crystal & system & functional & remark & IAO partial charge on Ga in the ground state [e] \\
\hline
amorphous HfO2/amorphous InGa3Zn2O8 heterostructure & Ga atom (bonded to 2 O at 1.83 to 1.85 Å and 2 N at 1.87 to 1.99 Å; bonded to the added N; 1.0 Å into the amorphous InGa3Zn2O8 from the interface) at an O vacancy with 2 N in place of 2 O beside it (charge 0; 0.2 Å into the amorphous InGa3Zn2O8 from the interface) in a stack & DFT-HSE06 & one small model of the interface; includes a wider rearrangement of the stack; atoms move off their sites & 0.86 \\